Simulation summary

According to CCSD(T)//ωB97X-D3(BJ), the gas-phase ion-pair formation e⁻ + AlBr3(PMe3) → AlBr3⁻ + PMe3⁺ + e⁻ (remark: not checked against measurements) has a thermodynamic threshold energy at 0 K of 7.91 eV. According to harmonic transition-state theory on r2SCAN+rVV10//rev-vdW-DF2, (CH₃)₃CNH₂* → CH₃C(CH₂)(CH₃)NH₂* + H* on Cp-precovered Rh(111) (1.9 Cp/nm²) (1.57 nm² cell) (remark: the same calculation in rev-vdW-DF2 missed its lab check on clean surfaces' barriers; the slab's lower magnetic state isn't used; may be too fast, as any rise to the separated fragments isn't counted) has a log₁₀ of the forward rate constant k_f (s⁻¹) at 200 °C of 5.7, a log₁₀ of the forward rate constant k_f (s⁻¹) at 300 °C of 6.9 and a log₁₀ of the forward rate constant k_f (s⁻¹) at 400 °C of 7.7. According to HISS, an O vacancy with 2 N in place of 2 O beside it near the interface of amorphous SiO2 on amorphous InGaZnO4 (model 2) (0.5 Å into the amorphous InGaZnO4 from interface 2) (remark: one site in one model; a metastable level in HSE06; involves a charge at which two N have bonded as N2 or its anion; the defect moves or rebonds away from this site; a nearby site is lower; a lower state of another sort isn't counted; includes a wider rearrangement of the stack; an unsure charge correction; the same calculation in HSE06 missed its lab check) has a (+5/+4) charge transition level above the a-InGaZnO₄ VBM of 2.08 eV. According to HSE06, (O₂)_i in a-InZnO (In:Zn = 1:2) (Fermi level at the conduction band minimum, against O2 gas) (remark: a learned potential made the glass; not checked against measurements, and a related check on crystals missed; without dispersion) has a standard deviation of the defect formation energy over void-adjacent sites (q = 0) of 0.52 eV.